First-principles data

Compound  Case  Theory  Remark  Chlorine 2p3/2 ionisation energy referred to the adsorbate-free surface's vacuum level after calibration against a single measured line [eV]
SiO₂ (amorphous, 4.1 surface OH per nm²)  Cl atom (in Cl3Ta; bonded to Ta; accepting an H bond from O; Cl-Ta 2.37 Å) of the adsorbed product of the step O-H* + O-TaCl4* → (O)2TaCl3* + HCl (earlier: TaCl5 binds at O-H and loses Cl as HCl), coverage 0.69 per nm²  HSE06 ΔSCF on r²SCAN+rVV10 geometries  its lab check passed, but had no case like this; one small patch, and a learned potential made the glass; the surface is metastable, as it has a lower form; the product may have lower forms  204.92